Computed values

We ran r2SCAN+rVV10 on a loss peak (mostly the O-H stretch of weakly hydrogen-bonded OH bonded to Si) in the infrared difference spectrum (after less before, reacting groups only, field normal to the surface, 20 cm-1 line width) of the step O-SiH2I* + H2O → O-SiH2(OH)* + HI (earlier: SiH2I2 binds at O-H and loses I as HI) on α-cristobalite SiO2(101) with 4.9 single silanols per nm² (1.6 nm² cell) (remark: such values missed their lab check in r2SCAN+rVV10; the product may have lower forms) and found that its harmonic frequency ω is 3694 cm^-1. We ran PBEsol on HSE06 geometries on silicon incorporated on the hafnium sublattice next to zirconium incorporated on the hafnium sublattice in o-HfO2 in No. 29 (charge -1, spin 1/2, about C1 symmetry, nucleus: Zr with 7 O at 2.06 to 2.26 Å, part of the defect, 3.26 Å from the atom with the most spin) (remark: the electron may be partly the host's own) and found that its C_Q(⁹¹Zr) is 26.2 MHz and its atomic spin population (Voronoi partitioning) is 0.011 electrons.